DFT results

At the HSE level, Al on Si's site near the interface of SiO2 on the polar faces of 4H-SiC (5.9 Å into the 4H-SiC from interface 1, the Si face, (0001), of 4H-SiC against SiO2, at a site bonded to 4 C) (remark: one site in one model; shallow levels aren't counted) shows a stable charge with the Fermi level at the VBM of 4H-SiC of 0.00 e and a stable charge with the Fermi level at the CBM of 4H-SiC of -1 e.